First-principles data

r²SCAN+rVV10 gives Ba₂ScSe₅Sn [Cmc2₁] a states at the Fermi level per eV per atom of its element (Ba 5d) of 0.069, a states at the Fermi level per eV per atom of its element (Sc 3d) of 0.22, a states at the Fermi level per eV per atom of its element (Sn 5s) of 0.79, a states at the Fermi level per eV per atom of its element (Sn 5p) of 0.18 and a states at the Fermi level per eV per atom of its element (Se 4p) of 0.31.
DFT (r2SCAN) gives GaIn₂Mg₃ [Cmmm] a states at the Fermi level per eV per atom of its element (In 5s) of 0.10, a states at the Fermi level per eV per atom of its element (In 5p) of 0.44, a states at the Fermi level per eV per atom of its element (Ga 4s) of 0.094 and a states at the Fermi level per eV per atom of its element (Ga 4p) of 0.48.
DFT (r2SCAN) predicts that Ca₃HfPd₄ [P4/mmm] has a states at the Fermi level per eV per atom of its element (Ca 3d) of 0.28, a states at the Fermi level per eV per atom of its element (Hf 5d) of 0.96 and a states at the Fermi level per eV per atom of its element (Pd 4d) of 0.16.
DFT (r2SCAN) gives Ta2FeNi9 [P4/mmm] a states at the Fermi level per eV per atom of its element (Ta 5d) of 0.99, a states at the Fermi level per eV per atom of its element (Fe 3d) of 1.64 and a states at the Fermi level per eV per atom of its element (Ni 3d) of 0.38.
DFT (r2SCAN) gives CoNiSc [Imma] a states at the Fermi level per eV per atom of its element (Sc 3d) of 0.41, a states at the Fermi level per eV per atom of its element (Co 3d) of 0.80 and a states at the Fermi level per eV per atom of its element (Ni 3d) of 0.59.
r²SCAN+rVV10 gives La3AuN [Ima2] a states at the Fermi level per eV per atom of its element (La 5d) of 0.77, a states at the Fermi level per eV per atom of its element (La 4f) of 0.065, a states at the Fermi level per eV per atom of its element (Au 5d) of 0.10 and a states at the Fermi level per eV per atom of its element (N 2p) of 0.057.
DFT (r2SCAN) predicts that AgGaIn₂ [P4/mmm] has a states at the Fermi level per eV per atom of its element (Ag 4d) of 0.044, a states at the Fermi level per eV per atom of its element (In 5s) of 0.11, a states at the Fermi level per eV per atom of its element (In 5p) of 0.32, a states at the Fermi level per eV per atom of its element (Ga 4s) of 0.12 and a states at the Fermi level per eV per atom of its element (Ga 4p) of 0.25.
DFT (r2SCAN) predicts that AlB₆Sc₂ [Pbam] has a states at the Fermi level per eV per atom of its element (Sc 3d) of 0.37, a states at the Fermi level per eV per atom of its element (Al 3p) of 0.037 and a states at the Fermi level per eV per atom of its element (B 2p) of 0.091.